{"compound": "TiNbTa2Si8", "space_group": "C222", "system": "(010) biaxial strain, ε = -1.2%", "method": "PBE", "density of states within about 0.4 eV of the Fermi level [states/eV per atom]": 0.307, "energy relative to the unstrained cell [meV/atom]": 6.124, "mean in-plane stress, positive in tension [GPa]": -5.757}
{"compound": "Pt3Pd5Si4", "space_group": "P3m1", "method": "PBE", "density of states within about 0.4 eV of the Fermi level [states/eV per atom]": 0.270}
{"compound": "WVO4", "space_group": "Cmmm", "system": "spins alternating (110) planes", "method": "PBE", "density of states within about 0.4 eV of the Fermi level [states/eV per atom]": 0.472, "largest spin moment on one atom [μB]": 1.614, "energy relative to the ferromagnetic start [meV per V atom]": -26.03}
{"compound": "WSn2NbS8", "space_group": "P3m1", "method": "PBE+D3(BJ)", "remark": "doubtful", "density of states within about 0.4 eV of the Fermi level [states/eV per atom]": 0.251}
{"compound": "WIr3O8", "space_group": "R-3", "system": "(0001) biaxial strain, ε = +2.4%", "method": "WC", "density of states within about 0.4 eV of the Fermi level [states/eV per atom]": 0.254}
{"compound": "HfZrNb2O8", "space_group": "P-4m2", "system": "(001) biaxial strain, ε = +3%", "method": "WC", "remark": "doubtful", "density of states within about 0.4 eV of the Fermi level [states/eV per atom]": 0.499}
{"compound": "Ba2Sr2Sn3Si5", "space_group": "Cm", "method": "PBE", "density of states within about 0.4 eV of the Fermi level [states/eV per atom]": 0.209}
{"compound": "Ta3CN2", "space_group": "C2/m", "system": "-0.5% [100] uniaxial strain", "method": "optB88-vdW", "density of states within about 0.4 eV of the Fermi level [states/eV per atom]": 0.361}